Calculated properties

According to PBEsol on r2SCAN geometries, dissolved Zr in V2N (P-31m) (rich limits set by the pure elements or spontaneous vacancies, ignoring other compounds) (remark: the same calculation in r2SCAN missed its lab check) has an activation energy for V-vacancy-mediated diffusion at equilibrium under V-rich conditions, referenced to the most stable site of 5.39 eV and an equilibrium activation energy for diffusion by the V vacancy mechanism, relative to its most stable site (N-rich limit) of 3.71 eV.